{"formula": "Hf₂PtSr₃O₉", "sg": "P2₁/c", "xc": "HSE06", "formation energy [eV/atom]": -2.84}
{"formula": "Cr₂GeSb₄O₁₃", "sg": "P1̄", "xc": "r2SCAN+U", "formation energy [eV/atom]": -1.82}
{"formula": "Sc3ZrN", "sg": "R3m", "xc": "r2SCAN", "formation energy [eV/atom]": -0.84}
{"formula": "Hf2BAsO8", "sg": "C2", "xc": "r2SCAN", "formation energy [eV/atom]": -2.71}